DFT results

MgPd<sub>3</sub>Pt<sub>2</sub> in #164
functional: GAM
heat of formation: -0.24 eV/atom